{"compound": "Cu3CsS2", "space_group": "C2/m", "method": "hybrid DFT (HSE06)", "computed smallest direct band-gap energy E_g,dir [eV]": 1.75}
{"compound": "KNaFeO5P", "space_group": "Pbcn", "method": "DFT (r2SCAN)", "net magnetization [μ_B/atom]": 0.00}
{"compound": "Mn2BaN2", "space_group": "I4/mmm", "system": "transition: Néel", "method": "PBE force theorem, mean field", "mean-field Néel temperature from the magnetic force theorem [K]": 2154}
{"compound": "Eu6N3Br2F", "space_group": "P-3m1", "method": "DFT (r2SCAN)", "elastic shear modulus [GPa]": 35.8, "Young's modulus [GPa]": 90}
{"compound": "HfTaGaC", "space_group": "P63mc", "method": "DFT (PBE)", "enthalpy of formation [eV/atom]": -0.66}
{"compound": "Sn3Zr5Li", "space_group": "P6_3/mcm", "method": "DFT (PBE)", "volumetric mass density [g cm⁻³]": 6.98, "E_compound − E_competing phases [meV per atom]": 47, "E_coh [eV/atom]": 5.14, "Fermi-level density of states [per eV per atom]": 0.59}
{"compound": "Bi(BF4)F2", "space_group": "P-42m", "method": "DFT (r2SCAN)", "volumetric mass density [g cm⁻³]": 4.34, "E_coh [eV/atom]": 4.50}
{"compound": "TaZrYO6", "space_group": "Pc", "system": "no spin", "method": "DFT (r2SCAN)", "volume [Å³/atom]": 12.2}